First-principles data

With transition-state theory on optB88-vdW//r2SCAN+rVV10 (no better than guessing on published processes), we obtain for the initial uptake of tetrakis(tert-butoxo)hafnium after the inhibitor 3-hexyne (100 Pa; a full layer wherever it stays) on bare Ru(0001) versus amorphous HfO2 with 6.7 OH per nm² (precursor at 10 Pa) (remark: r2SCAN+rVV10 missed its lab check on sticking probabilities; first steps on ideal surfaces, not a film's selectivity; one patch of a glass that a learned potential made; this approach missed its lab check on selectivity; uptake on Ru(0001) is rough) a base-10 logarithm of the uptake rate on Ru(0001) relative to HfO2 at 150 °C of -22.7, a base-10 logarithm of the uptake rate on Ru(0001) relative to HfO2 at 250 °C of -20.2 and a base-10 logarithm of the uptake rate on Ru(0001) relative to HfO2 at 350 °C of -18.5.